First-principles data

SrTaP2Br (space group Ima2) by DFT-PBEsol -> mean density of states in a window of roughly ±0.2 eV centred on EF 0.233 states/eV per atom
Nb2WGe6 (space group C222) by DFT (LDA) -> mean density of states in a window of roughly ±0.2 eV centred on EF 0.316 states/eV per atom
RbLaAl2Ge2 (space group Pmm2), using the CsLaAl2Ge2 cell parameters by DFT-r2SCAN -> mean density of states in a window of roughly ±0.2 eV centred on EF 0.428 states/eV per atom
LiZnAuSn (space group F-43m), at p = 6 GPa by DFT-PBEsol -> mean density of states in a window of roughly ±0.2 eV centred on EF 0.213 states/eV per atom, average band velocity magnitude at EF 10.81 10⁵ m/s
Ti4Ru5Ni (space group P4/mmm), (110)-plane biaxial strain: -1.5% by DFT-r2SCAN -> mean density of states in a window of roughly ±0.2 eV centred on EF 0.487 states/eV per atom, spin polarization near the Fermi level -14.24 %, largest on-site spin moment 0.968 μ_B
HfVSi2 (space group Pmmm) by DFT-r2SCAN -> mean density of states in a window of roughly ±0.2 eV centred on EF 0.631 states/eV per atom
FePt2Ni (space group P4/mmm), +2% [001] uniaxial strain by DFT (LDA) -> mean density of states in a window of roughly ±0.2 eV centred on EF 0.980 states/eV per atom, average band velocity magnitude at EF 3.183 10⁵ m/s, spin polarization near the Fermi level -53.89 %, largest on-site spin moment 2.979 μ_B
Nb2AsP (space group Imm2), -1% [100] uniaxial strain by DFT (LDA) (remark: doubtful) -> mean density of states in a window of roughly ±0.2 eV centred on EF 0.190 states/eV per atom
CrMoC (space group P3m1), using the HfMoC cell parameters by DFT-PBE -> mean density of states in a window of roughly ±0.2 eV centred on EF 0.932 states/eV per atom, average band velocity magnitude at EF 2.427 10⁵ m/s, spin polarization near the Fermi level 55.48 %, largest on-site spin moment 1.614 μ_B, free-carrier plasma energy averaged over all directions 3.490 eV, ab-plane unscreened plasma frequency 3.698 eV
NbAs2 (space group C2/m), [010], [100] shear strain component = +4.5% by vdW-DF-C09 -> mean density of states in a window of roughly ±0.2 eV centred on EF 0.093 states/eV per atom
PdCoOTe (space group R3m), using the PdCoOSe cell parameters by DFT-PBE -> mean density of states in a window of roughly ±0.2 eV centred on EF 0.602 states/eV per atom, average band velocity magnitude at EF 3.101 10⁵ m/s, spin polarization near the Fermi level -30.27 %, largest on-site spin moment 1.914 μ_B
Fe2CoNi (space group P4/mmm), biaxially strained by +2% in the (001) plane, cell otherwise fixed by DFT-PBEsol -> mean density of states in a window of roughly ±0.2 eV centred on EF 1.189 states/eV per atom, average band velocity magnitude at EF 2.478 10⁵ m/s, spin polarization near the Fermi level -74.92 %, largest on-site spin moment 2.715 μ_B, E(ε) − E(0) 11.43 meV per atom, mean biaxial stress (tension positive) 8.149 GPa
In2O (space group Pn-3m) by DFT-PBEsol -> mean density of states in a window of roughly ±0.2 eV centred on EF 0.547 states/eV per atom
InBP2 (space group P-4m2) by PBEsol+D3(BJ) (remark: doubtful) -> mean density of states in a window of roughly ±0.2 eV centred on EF 0.031 states/eV per atom
ReMoO6 (space group P4/mmm) by DFT-PBE -> mean density of states in a window of roughly ±0.2 eV centred on EF 0.159 states/eV per atom
Co3Pd4Ni3 (space group Cm), -2.4% uniaxial strain along [100] by DFT (LDA) -> mean density of states in a window of roughly ±0.2 eV centred on EF 1.224 states/eV per atom, spin polarization near the Fermi level -74.02 %, largest on-site spin moment 1.822 μ_B
HfWN2 (space group P-6m2), [0001], [11-20] shear strain component = +3.38% by DFT-PBEsol -> mean density of states in a window of roughly ±0.2 eV centred on EF 0.335 states/eV per atom, average band velocity magnitude at EF 2.748 10⁵ m/s, E(ε) − E(0) 6.382 meV per atom, shear stress 5.631 GPa
Pt2Pd4GeSi2 (space group Amm2), -1.6% [001] uniaxial strain by DFT-PBE -> mean density of states in a window of roughly ±0.2 eV centred on EF 0.228 states/eV per atom, E(ε) − E(0) 1.014 meV per atom, axial stress under uniaxial loading (tensile positive) -1.214 GPa
Au (space group Fm-3m) by DFT-r2SCAN -> mean density of states in a window of roughly ±0.2 eV centred on EF 0.272 states/eV per atom, average band velocity magnitude at EF 14.25 10⁵ m/s, G_VRH 20.40 GPa, aggregate Young's modulus Y (VRH) 58.62 GPa, elastic tensor component C11 169.7 GPa, elastic tensor component C12 145.9 GPa; vs expt.: shear modulus 27 GPa (polycrystal, pure, annealed), Young's modulus 78.5 GPa (fcc, hard-drawn metal), C11 189 GPa (fcc), C12 163.1 GPa (single crystal, 300 K, adiabatic)
CeRu2Si2 (space group I4/mmm) by DFT-PBEsol (remark: doubtful) -> mean density of states in a window of roughly ±0.2 eV centred on EF 1.125 states/eV per atom
CrCuHgZn (space group P4mm), at p = 8 GPa by DFT-PBE -> mean density of states in a window of roughly ±0.2 eV centred on EF 0.472 states/eV per atom, average band velocity magnitude at EF 5.309 10⁵ m/s, spin polarization near the Fermi level -18.17 %, largest on-site spin moment 2.994 μ_B
Hf (space group P6/mmm) by PBE+SOC -> mean density of states in a window of roughly ±0.2 eV centred on EF 0.787 states/eV per atom, average band velocity magnitude at EF 3.550 10⁵ m/s
Zr2TiPtSi4 (space group Pm), (100)-plane biaxial strain: +2% by SCAN -> mean density of states in a window of roughly ±0.2 eV centred on EF 0.498 states/eV per atom
CrTe2, freestanding sheet, -1.6% uniaxial strain along the shortest lattice vector by DFT-r2SCAN -> mean density of states in a window of roughly ±0.2 eV centred on EF 0.390 states/eV per atom, spin polarization near the Fermi level 49.48 %, largest on-site spin moment 2.983 μ_B
γ-TiCu by AM05 -> mean density of states in a window of roughly ±0.2 eV centred on EF 0.626 states/eV per atom, average band velocity magnitude at EF 3.780 10⁵ m/s
NbReS4 (space group P-6m2) by PBE+D3(BJ) -> mean density of states in a window of roughly ±0.2 eV centred on EF 0.711 states/eV per atom, spin polarization near the Fermi level 9.73 %, largest on-site spin moment 0.213 μ_B
TaMo3As4 (space group P-6m2), +2% uniaxial strain along [0001] by optB88-vdW -> mean density of states in a window of roughly ±0.2 eV centred on EF 0.414 states/eV per atom, E(ε) − E(0) 5.023 meV per atom, axial stress under uniaxial loading (tensile positive) 4.788 GPa
MgAgCu (space group Imma), -1% uniaxial strain along [010] by PW91 -> mean density of states in a window of roughly ±0.2 eV centred on EF 0.385 states/eV per atom
Co3Ge2 (space group P-6m2), -1.5% [0001] uniaxial strain by DFT-PBEsol -> mean density of states in a window of roughly ±0.2 eV centred on EF 0.908 states/eV per atom, spin polarization near the Fermi level -28.51 %, largest on-site spin moment 0.811 μ_B, E(ε) − E(0) 3.045 meV per atom, axial stress under uniaxial loading (tensile positive) -5.263 GPa
Li2CuBi (space group Fm-3m), at 8 GPa by PBE+D3(BJ) -> mean density of states in a window of roughly ±0.2 eV centred on EF 0.302 states/eV per atom, average band velocity magnitude at EF 7.949 10⁵ m/s
Li2GeMoS6 (space group R-3) by DFT-r2SCAN -> mean density of states in a window of roughly ±0.2 eV centred on EF 0.156 states/eV per atom
RuB2 (space group Pmmn), +2.4% biaxial strain in the (001) plane, other dimensions held by DFT-PBEsol -> mean density of states in a window of roughly ±0.2 eV centred on EF 0.217 states/eV per atom, E(ε) − E(0) 21.06 meV per atom, mean biaxial stress (tension positive) 15.09 GPa